Computed values

* the gas-phase dissociative electron attachment e⁻ + Rh(CO)(NH3) → Rh(NH3)⁻ + CO: ωB97M-V//ωB97X-D3(BJ) (remark: not checked against measurements) 0 K thermochemical limit for the reaction 2.37 eV
* isolated slab with 3 metal-atom layers built from bulk P42/nmc HfO2 in the (101) orientation, indexing cell 3.6 Å × 3.6 Å × 5.2 Å, H2O uptake of 4 per 45 Å² per side: r²SCAN+rVV10 (remark: not checked against measurements; it may have no barrier to the lower form; only metastable) effective CN in cation plane 1, numbered from the surface inward and averaged over both faces 6.0, effective CN in cation plane 2, numbered from the surface inward and averaged over both faces 6.4
* rutile-structured TiO2 with 2 scandium substituted for titanium and 1 missing oxygen atom per 8 formula units, lowest-energy configuration found, (001) film under +2% biaxial strain, space group Imm2, ideal rutile axes with a ≤ b, single domain, 0 K, constant strain: r²SCAN+rVV10 with PBEsol's Born charges and ε∞ (remark: this method missed its lab check; undoped rutile TiO2 comes out much too soft) through-thickness large-signal dielectric constant κ for a ±1 MV/cm field swing 38.0, field-induced polarization perpendicular to the film at 1 MV/cm 3.28 μC cm⁻², out-of-plane energy storage density at 1 MV/cm 1.64 J/cm³
* diamond-cubic germanium, interstitial Ni diffusion, path: the lowest for long-range travel, charge 0: hybrid DFT (HSE06) (remark: an unconfirmed saddle; the same calculation in r2SCAN missed its lab check) lowest principal component of the activation elastic dipole tensor, transition state minus the orientation average of the ground state (positive if the crystal expands) -2.3 eV, intermediate principal component of the activation elastic dipole, saddle point minus orientation-averaged ground state (positive if it expands the crystal) -0.7 eV, max. principal value of the migration dipole tensor, transition state minus orientational average of the ground state (> 0 for expansion) -0.3 eV
* the reaction Al(N(CH3)2)2(acac)* → Al(N(CH3)2)(acac)* + N(CH3)2* on Al/Sc-terminated Al3Sc(111), acac: acetylacetonate: rev-vdW-DF2 (remark: this method puts whole depositions too far uphill) energy of reaction with all species adsorbed separately -0.08 eV
* parallel-aligned WS2 bilayer undergoing in-plane interlayer translation from AbA BcB to AbA CaC registry, with +1% biaxial strain applied, stacking notation starts at the bottom, capitals mark anions: DFT-LDA (remark: not checked against measurements) line energy of a shear domain wall in the Frenkel-Kontorova model 1.084 eV/nm, line energy of a tensile domain wall in the Frenkel-Kontorova model 1.721 eV/nm, tensile domain wall width (Frenkel-Kontorova model) 6.01 nm
* N(CH3)3(ads) → CH3N(CH2)CH3(ads) + H(ads) on Al-terminated RuAl(100): harmonic transition-state theory on RPBE//rev-vdW-DF2 200 °C forward rate constant, log10(k/s⁻¹) -2.0, 300 °C forward rate constant, log10(k/s⁻¹) 0.5, 400 °C forward rate constant, log10(k/s⁻¹) 2.3, log10 of the reverse rate coefficient in s⁻¹ per surface site at 300 °C, for unit coverages of the reacting species -0.7, log10 of the reactive uptake coefficient per gas-surface collision at T = 300 °C -15.5
* OH-terminated MgO(111) with a bridging OH density of 13.1 nm⁻², surface O atom (bonded to H, and to O of the adsorbate; donating an H bond to O; 1.4 Å above the adsorbate-free surface's top heavy atom) beside reacted atomic O (turned into HO2 (with OH from the slab, on Mg)), surface coverage 1.09 nm⁻²: r²SCAN on r²SCAN+rVV10 geometries (remark: other products may be lower) Bader atomic charge q(O) in the electronic ground state -0.71 e
* HfO2:Al (Pca2₁, 6.25% cation-site substitution, 1.56% of O sites vacant for charge balance), σ = 0, Hf30Al2O63 SQS (one configuration), lowest path found for P reversal of 32 f.u., no constraint on the path: HSE06 on r²SCAN+rVV10 geometries (remark: not checked against measurements; may be too low; the saddle is unconfirmed) barrier height for polarization switching 34.9 meV per formula unit
* IGZO (InGaZnO4) in P2/m, Zn on the Ga site, cation-ordered structure, lowest-energy configuration for each charge state: DD-r²SCAN (remark: not checked against measurements) Ω_rel for q = -1 with EF at the valence-band maximum 1.9 Å3, relaxation volume of the defect with charge -1, electron chemical potential at the CBM -1.8 Å3, gradient of formation energy against tensile biaxial strain, (001) plane, charge -1, p-type limit (EF at VBM) -90 meV/%, ∂E_form/∂ε for [100] uniaxial loading with free lateral relaxation, tensile strain positive, charge -1, Fermi energy at the VBM -10 meV/%
* SiH3SiH2_ad → SiH3_ad + SiH2_ad on ZrSi2(021) (Si-term., c < a < b): harmonic transition-state theory on rev-vdW-DF2 (remark: this method missed its lab check on barriers) 200 °C forward rate constant, log10(k/s⁻¹) 7.9, 300 °C forward rate constant, log10(k/s⁻¹) 8.7, 400 °C forward rate constant, log10(k/s⁻¹) 9.3, log10 of the reverse rate coefficient in s⁻¹ per surface site at 300 °C, for unit coverages of the reacting species 2.5
* zincite (zinc oxide), Si at the Zn position complexed with Li at the Zn position, charge +1, atom: Li with 4 O at 1.92 to 2.22 Å, part of the defect: HSE06 ΔSCF on r²SCAN geometries (remark: such values missed their lab check, which had only other elements) Li 1s BE shift referenced to the lithium-on-zinc defect with charge -1 1.17 eV
* CH2C(C)CH on Mo(111): r²SCAN+rVV10//rev-vdW-DF2 (remark: the same calculation in rev-vdW-DF2 missed its lab check) reaction energy of formation from gaseous CH4 and gaseous H2 3.37 eV
* calcium disilicide (CaSi2) in R-3m, off-center substitutional N at the Si site, Si (6c), 1NN: Si, 2.38 Å: LAK + defect scattering theory (remark: not checked against measurements) isotropic average of the dilute-limit defect resistivity per at.% 140 μΩ cm per at.%
* o-Hf0.5Zr0.5O2(100) on a-SiO2, O atom (bonded to 1 Si at 1.60 Å and 1 Zr at 2.06 Å with an angle of 103°; 2.6 Å from the defect's centre; 0.9 Å into the amorphous SiO2 from the interface) at interstitial H (charge -1; 1.1 Å into the orthorhombic Hf0.5Zr0.5O2 from the interface) in a stack: PBEsol ΔSCF on HSE06 geometries (remark: atoms' shifts narrowly missed their lab check; one small model of the interface; the alloy is an ordered stand-in; includes this model's interface dipole) core-level O 1s binding-energy shift (relative to the mean line inside the orthorhombic Hf0.5Zr0.5O2 without the defect) -0.59 eV, initial-state part of the O 1s shift (relative to the mean line inside the orthorhombic Hf0.5Zr0.5O2 without the defect) -1.21 eV, core-hole screening contribution to the O 1s BE shift, referenced to the average over interior sites of defect-free o-Hf0.5Zr0.5O2 0.62 eV
* near-interface Fe_Ga with added H in a-SiO2/a-InGaZnO4 (model 2), 4.1 Å into the a-InGaZnO4 from interface 1: hybrid DFT (HSE06) (remark: one site in one model; the glass itself may hold the carrier; an unsure charge correction; this method missed its lab check) (+2/+1) charge transition level above the VBM of amorphous InGaZnO4 0.85 eV
* Ca4Pd4Si3 in C2/c, r2SCAN-optimized geometry with lattice parameters b < c < a: LAK + Boltzmann transport with a constant mean free path (remark: not checked against measurements) transverse Lorentz-force magnetoresistance Δρ/ρ (mean over three axes, B × MFP = 100 T nm) 5.0 %, transverse Lorentz-force magnetoresistance Δρ/ρ (mean over three axes, B × MFP = 1000 T nm) 110 %, longitudinal orbital MR ratio [ρ(B) − ρ(0)]/ρ(0) at Bℓ = 100 T nm, three-axis mean 2.9 %, longitudinal orbital MR ratio [ρ(B) − ρ(0)]/ρ(0) at Bℓ = 1000 T nm, three-axis mean 50 %
* 4H-SiC in P63mc, La on C's site, on the 2b site with 4 Si neighbours at a mean 1.88 Å: r²SCAN with HSE06 band edges (remark: less sure for a partly filled d or f shell; an unsure finite-size correction; the host's gap may be too narrow; this method missed its lab check) (3+/4+) CTL above the VBM 0.51 eV, (3+/4+) CTL below the CBM 2.63 eV, (2+/3+) CTL above the VBM 0.99 eV, (2+/3+) CTL below the CBM 2.15 eV
* perovskite SrTiO3 with 1 Ti replaced by C in a supercell of 4 formula units, stress-free, space group P1, pseudocubic axes a ≤ b ≤ c: r²SCAN+rVV10 (remark: this method missed its lab check; the cell is polar, so this may be a frozen ferroelectric's response; omits the quantum motion that keeps real SrTiO3 non-polar) soft-mode wavenumber along a 188 cm-1, soft phonon frequency for polarization along b 67 cm-1, soft-mode frequency (E ∥ c) 67 cm-1, soft-mode fraction of the ionic dielectric tensor component ε_ion,aa 0.11, ratio of the soft-mode dielectric strength to the ionic permittivity along b 0.12, fractional soft-mode contribution to ε_ion along c 0.25
* low quartz (silica), C at the O position, net spin moment: 1 μB for charge +1, 2 μB for charge 0, metastable defect configuration for charge +1: hybrid DFT (HSE06) (remark: one charge is never the lowest (negative U); such values missed their lab check) emission linewidth at 0 K for electron capture by the +1 charge state 0.67 eV
* interstitial O solute at the asymmetric 52.2° Σ75 (3 -4 0)/(2 -11 10) boundary in fcc Rh, site ranked 116 of 164 by stability with a machine-learned interatomic potential (1 = most stable), 0.92 solute atoms/nm²: r²SCAN + Landauer transport (remark: this method missed its lab check on pure metals' clean boundaries) impurity-induced excess boundary resistance (resistance × area) 0.038 fΩ m², resistance-area product 0.452 fΩ m², R̄ (incident from (3 -4 0) grain) 51.5 %, R̄ (incident from (2 -11 10) grain) 51.0 %, Landauer conductance divided by cross-sectional area 1.135 ×10¹⁵ S/m²
* polar orthorhombic (Pca21) ZrO2, (001) film at -3% biaxial strain, uniform polarization reversal with oxygen crossing the cation planes, through Pbcm: DFT (r2SCAN) (remark: not checked against measurements) spontaneous polarization Ps (half the switched charge along c) 64.1 μC cm⁻²
* pair of neutral Ge and Kr atoms in vacuum, Ge → Kr (at rest), vs. E_lab, classical scattering on the repulsive part of V(r), lowest state found: scalar-relativistic r²SCAN (remark: not checked against measurements) Sn at 187 eV 401 eV Å², Sn at 560 eV 718 eV Å², Sn at 1867 eV 1310 eV Å², Sn at 5600 eV 2050 eV Å²
* gas-phase ion-pair formation e⁻ + SbEt2 → SbEt⁻ + C2H5⁺ + e⁻: ωB97M-V//ωB97X-D3(BJ) (remark: not checked against measurements) 0 K thermochemical limit for the reaction 9.07 eV
* amorphous Si2N2O with one added K atom, EF at midgap: DD-PBE0 on r²SCAN geometries (remark: not checked against measurements; a learned potential made the glass; the guest binds to a flaw of the glass in some cells) lowest-energy charge state 1 e
* ZnMe2 adsorbed on Ir(111), with a quarter layer of O in fcc hollows (2×2), coverage 0.98 per nm², reacted: split into ZnCH3 (on Ir) and CH3 (on Ir), 1 Zn-C bond opened: rev-vdW-DF2 (remark: not checked against measurements) reactive adsorption energy E_ads vs. gas-phase adsorbate (more negative = stronger binding) -2.09 eV
* adsorbed layer of CH3O on Si-terminated C54-TiSi2(111), surface cell area 1.36 nm²: r²SCAN+rVV10//rev-vdW-DF2 (remark: not checked against measurements; the surface itself rearranges; at best metastable in rev-vdW-DF2; may be far too high, as forms that rebuild the surface were set aside) average formation energy ΔE_form per adsorbed species at 12.5 adsorbates/nm², with gaseous CH4, H2O and H2 as references 0.60 eV, average formation energy ΔE_form per adsorbed species at 13.2 adsorbates/nm², with gaseous CH4, H2O and H2 as references 0.80 eV
* reaction SiH2SiH2* → 2 SiH2* on Ni-terminated δ-Ni2Si(100) (axes b < a < c): rev-vdW-DF2 (remark: this method missed its lab check) forward barrier Ea,fwd, referenced to the adsorbed reactant 0.53 eV
* W (110), bare, MoCl5 adsorbed on a full inhibitor layer of 1,2-ethanedithiol (bound by ethanedithiol → C2H4* + 2 S* + H2; 2.0 per nm²), less one molecule per cell,, 1.48 nm² supercell: rev-vdW-DF2//r²SCAN+rVV10 (remark: not checked against measurements; the inhibitors move aside, over an unknown barrier) adsorption energy for molecular (undissociated) adsorption, negative if favourable -5.07 eV
* otherwise H-passivated (110) surface of Si, band of the bend of SiH bonded to three Si (4 modes per cell) at the reacting site before the step SiH3* → SiH* + H2(g) (at two bonded surface atoms (Si-SiH3 and Si-H)), cell area 1.3 nm²: r²SCAN+rVV10 minimum harmonic wavenumber among the band's modes 610 cm-1, harmonic frequency ω of the band's highest-frequency mode 650 cm-1
* non-crystalline In-Ga oxide of metal composition In:Ga = 3:1, In atom (bonded to 5 O; 2.80 Å from the defect) at an O vacancy (charge +2; the missing O was bonded to 2 In and 1 Ga; nearest metals In at 2.1 Å, Ga at 2.4 Å, In at 2.8 Å, In at 3.1 Å and In at 3.5 Å): HSE06 on r²SCAN geometries (remark: such values missed their lab check, which had only other elements; a learned potential made the glass; includes a lasting rearrangement of the glass) ¹¹⁵In nuclear quadrupole coupling constant (C_Q) -359 MHz
* SiCl4 adsorbed on bare anatase TiO2(101), coverage 0.86 per nm², reacted: split into SiCl3 (on O and Ti) and Cl (on Ti), 1 Si-Cl bond opened: ωB97M-V//r²SCAN+rVV10 (remark: not checked against measurements; other products may be lower) reactive adsorption energy E_ads vs. gas-phase adsorbate (more negative = stronger binding) -1.67 eV